Calculated properties

Calculations on ZrNb$_2$Ru$_3$ (P4/mmm, #123) with r2SCAN yield an unscreened plasma energy of the conduction electrons of 4.95 eV, a lowest unscreened intraband plasma energy over electric-field directions of 4.46 eV, a lowest plasmon energy of 11.32 eV, an opaque-surface solar absorptance α$_{sol}$ of 41 %, a visible light transmission (VLT) through a 10 nm film of 16 % and a width of the energy range where the principal components of Re ε differ in sign of 0.00 eV.
With r2SCAN, we obtain for Ag$_6$Au$_5$ (C2/m, #12) an unscreened plasma energy of the conduction electrons of 6.90 eV, a lowest unscreened intraband plasma energy over electric-field directions of 5.60 eV, a plasmonic quality factor −ε$_1$/ε$_2$ at 633 nm of 2.3, an opaque-surface solar absorptance α$_{sol}$ of 22 %, a visible light transmission (VLT) through a 10 nm film of 49 % and a width of the energy range where the principal components of Re ε differ in sign of 0.00 eV.
Calculations on Y3Zr3NiTe2 (P-62m) with r2SCAN yield an unscreened plasma energy of the conduction electrons of 2.47 eV, a lowest unscreened intraband plasma energy over electric-field directions of 1.68 eV, a lowest plasmon energy of 16.10 eV, an opaque-surface solar absorptance α$_{sol}$ of 51 %, a visible light transmission (VLT) through a 10 nm film of 33 % and a width of the energy range where the principal components of Re ε differ in sign of 0.00 eV.
Calculations on Co$_6$RhPt (P-6m2, #187) with r2SCAN yield an unscreened plasma energy of the conduction electrons of 5.60 eV, a lowest unscreened intraband plasma energy over electric-field directions of 5.46 eV, a plasmonic quality factor −ε$_1$/ε$_2$ at 633 nm of 0.28, an opaque-surface solar absorptance α$_{sol}$ of 31 %, a visible light transmission (VLT) through a 10 nm film of 11 % and a width of the energy range where the principal components of Re ε differ in sign of 0.00 eV.
Calculations on ZnScTe (R-3m, #166) with r2SCAN+rVV10 yield an unscreened plasma energy of the conduction electrons of 1.90 eV, a lowest unscreened intraband plasma energy over electric-field directions of 0.43 eV, a lowest plasmon energy of 0.56 eV, a spectral width of the transmission window above the plasmon of 0.11 eV, an opaque-surface solar absorptance α$_{sol}$ of 63 % and a visible light transmission (VLT) through a 10 nm film of 40 %.
Calculations on LaAgAl$_2$Si (I4mm, #107) with r2SCAN yield an unscreened plasma energy of the conduction electrons of 3.29 eV, a lowest unscreened intraband plasma energy over electric-field directions of 2.29 eV, a lowest plasmon energy of 13.75 eV, an opaque-surface solar absorptance α$_{sol}$ of 41 %, a visible light transmission (VLT) through a 10 nm film of 22 % and a width of the energy range where the principal components of Re ε differ in sign of 0.00 eV.
With r2SCAN, we obtain for Sr2Ir2In (Immm) an unscreened plasma energy of the conduction electrons of 3.57 eV, a lowest unscreened intraband plasma energy over electric-field directions of 2.42 eV, a lowest plasmon energy of 11.05 eV, a plasmonic quality factor −ε$_1$/ε$_2$ at 633 nm of 0.07, an opaque-surface solar absorptance α$_{sol}$ of 51 % and a visible light transmission (VLT) through a 10 nm film of 32 %.
With r2SCAN, we obtain for Y2ScGaO (P4/mmm) an unscreened plasma energy of the conduction electrons of 3.74 eV, a lowest unscreened intraband plasma energy over electric-field directions of 3.68 eV, a lowest plasmon energy of 9.09 eV, a plasmonic quality factor −ε$_1$/ε$_2$ at 633 nm of 0.08, an opaque-surface solar absorptance α$_{sol}$ of 46 % and a visible light transmission (VLT) through a 10 nm film of 24 %.